Calculated properties

compound; case; theory; remark; stable charge with the Fermi level at the VBM of amorphous In2O3 [e]
V_O + N near the interface of a-HfO2 on a-In2O3; 1.0 Å deep in a-HfO2, measured from interface 1; r2SCAN; "one site in one model; shallow levels aren't counted; the defect moves or rebonds away from this site; includes a wider rearrangement of the stack; a more oxidized form may be more stable"; 5